Simulation summary

| Compound | Space group | System | Functional | Remark | Mean NN distance [Å] | Film thickness measured between the outermost atomic centers [Å] | Shortest interatomic distance d<sub>min</sub> [Å] |
|---|---|---|---|---|---|---|---|
| hexagonal InGaO3 | P63/mmc | (10-10) surface, 11.5 Å film | PBEsol | - | 1.971 | 10.75 | 1.828 |
| hexagonal IrCo (10-10) | No. 194 | d<sub>slab</sub> = 6.9 Å | PBE | not the ground state | 2.546 | 5.718 | 2.497 |